First-principles data

With RPBE on rescaled r2SCAN geometries, we obtain for a free-standing 1.23 nm thick (001) film of PdSi (space group Pnma) (16 atomic layers, both faces Si-terminated and cut 0.73 Å above the next Pd layer, 300 K, current along [100]) (remark: not checked against measurements) a ballistic conductance per unit width for a Fermi level shift of -0.2 eV of 5.05 G₀/nm, a ballistic conductance per unit width for a Fermi level shift of -0.1 eV of 5.07 G₀/nm, a ballistic conductance per unit width for a Fermi level shift of +0.1 eV of 8.13 G₀/nm and a ballistic conductance per unit width for a Fermi level shift of +0.2 eV of 8.40 G₀/nm.
With PBEsol on rescaled r2SCAN geometries, we obtain for a free-standing 0.42 nm thick (111) film of OsSi (osmium monosilicide) (space group Pm3̄m) (5 atomic layers, both faces Si-terminated, 300 K, current along [1-21]) (remark: not checked against measurements) a ballistic conductance per unit width for a Fermi level shift of -0.2 eV of 3.29 G₀/nm, a ballistic conductance per unit width for a Fermi level shift of -0.1 eV of 3.68 G₀/nm, a ballistic conductance per unit width for a Fermi level shift of +0.1 eV of 4.03 G₀/nm and a ballistic conductance per unit width for a Fermi level shift of +0.2 eV of 3.53 G₀/nm.